We ran binary-encounter-Bethe (BEB) theory on Hartree-Fock orbitals with an ωB97M-V threshold on gaseous OsMe4 (name: tetramethylosmium) (remark: not checked against measurements; Hartree-Fock's electronic state may differ from DFT's) and found that its electron-impact ionization rate coefficient (Maxwellian electrons, kT = 2 eV) is 1.2e-15 m³/s, its electron-impact ionization rate coefficient (Maxwellian electrons, kT = 3 eV) is 6.6e-15 m³/s, its electron-impact ionization rate coefficient (Maxwellian electrons, kT = 5 eV) is 3.3e-14 m³/s and its electron-impact ionization rate coefficient (Maxwellian electrons, kT = 10 eV) is 1.5e-13 m³/s.
We ran binary-encounter-Bethe (BEB) theory on Hartree-Fock orbitals with an ωB97M-V threshold on gaseous TaEt (name: ethyltantalum) (remark: not checked against measurements; Hartree-Fock's electronic state may differ from DFT's) and found that its electron-impact ionization rate coefficient (Maxwellian electrons, kT = 2 eV) is 1.4e-15 m³/s, its electron-impact ionization rate coefficient (Maxwellian electrons, kT = 3 eV) is 7e-15 m³/s, its electron-impact ionization rate coefficient (Maxwellian electrons, kT = 5 eV) is 3e-14 m³/s and its electron-impact ionization rate coefficient (Maxwellian electrons, kT = 10 eV) is 1.1e-13 m³/s.
We ran binary-encounter-Bethe (BEB) theory on Hartree-Fock orbitals with an ωB97M-V threshold on gaseous SiF3(OiPr) (name: trifluoro(isopropoxy)silane) (remark: not checked against measurements) and found that its electron-impact ionization rate coefficient (Maxwellian electrons, kT = 2 eV) is 7.2e-17 m³/s, its electron-impact ionization rate coefficient (Maxwellian electrons, kT = 3 eV) is 9e-16 m³/s, its electron-impact ionization rate coefficient (Maxwellian electrons, kT = 5 eV) is 8.7e-15 m³/s and its electron-impact ionization rate coefficient (Maxwellian electrons, kT = 10 eV) is 6.3e-14 m³/s.
When gaseous Ta(vinyl)Cl4 (name: tetrachloro(vinyl)tantalum) is calculated with binary-encounter-Bethe (BEB) theory on Hartree-Fock orbitals with an ωB97M-V threshold (remark: not checked against measurements; Hartree-Fock's electronic state may differ from DFT's), the electron-impact ionization rate coefficient (Maxwellian electrons, kT = 2 eV) is 2.9e-16 m³/s, the electron-impact ionization rate coefficient (Maxwellian electrons, kT = 3 eV) is 3e-15 m³/s, the electron-impact ionization rate coefficient (Maxwellian electrons, kT = 5 eV) is 2.3e-14 m³/s and the electron-impact ionization rate coefficient (Maxwellian electrons, kT = 10 eV) is 1.3e-13 m³/s.
When gaseous Ga(CF3)2 (name: bis(trifluoromethyl)gallium) is calculated with binary-encounter-Bethe (BEB) theory on Hartree-Fock orbitals with an ωB97M-V threshold (remark: not checked against measurements), the electron-impact ionization rate coefficient (Maxwellian electrons, kT = 2 eV) is 1.2e-16 m³/s, the electron-impact ionization rate coefficient (Maxwellian electrons, kT = 3 eV) is 9.1e-16 m³/s, the electron-impact ionization rate coefficient (Maxwellian electrons, kT = 5 eV) is 6.6e-15 m³/s and the electron-impact ionization rate coefficient (Maxwellian electrons, kT = 10 eV) is 4.5e-14 m³/s.
We ran binary-encounter-Bethe (BEB) theory on Hartree-Fock orbitals with an ωB97M-V threshold on gaseous PdI (name: palladium monoiodide) (remark: not checked against measurements; its ionization threshold is unsure; Hartree-Fock's electronic state may differ from DFT's) and found that its electron-impact ionization rate coefficient (Maxwellian electrons, kT = 2 eV) is 9.8e-16 m³/s, its electron-impact ionization rate coefficient (Maxwellian electrons, kT = 3 eV) is 5.8e-15 m³/s, its electron-impact ionization rate coefficient (Maxwellian electrons, kT = 5 eV) is 2.8e-14 m³/s and its electron-impact ionization rate coefficient (Maxwellian electrons, kT = 10 eV) is 1.1e-13 m³/s.
We ran binary-encounter-Bethe (BEB) theory on Hartree-Fock orbitals with an ωB97M-V threshold on gaseous disilazane (remark: not checked against measurements) and found that its electron-impact ionization rate coefficient (Maxwellian electrons, kT = 2 eV) is 2.2e-16 m³/s, its electron-impact ionization rate coefficient (Maxwellian electrons, kT = 3 eV) is 2e-15 m³/s, its electron-impact ionization rate coefficient (Maxwellian electrons, kT = 5 eV) is 1.4e-14 m³/s and its electron-impact ionization rate coefficient (Maxwellian electrons, kT = 10 eV) is 7.4e-14 m³/s.
When gaseous SOF3 (name: trifluorooxosulfur) is calculated with binary-encounter-Bethe (BEB) theory on Hartree-Fock orbitals with an ωB97M-V threshold (remark: not checked against measurements), the electron-impact ionization rate coefficient (Maxwellian electrons, kT = 2 eV) is 1.8e-17 m³/s, the electron-impact ionization rate coefficient (Maxwellian electrons, kT = 3 eV) is 2.4e-16 m³/s, the electron-impact ionization rate coefficient (Maxwellian electrons, kT = 5 eV) is 2.6e-15 m³/s and the electron-impact ionization rate coefficient (Maxwellian electrons, kT = 10 eV) is 2.2e-14 m³/s.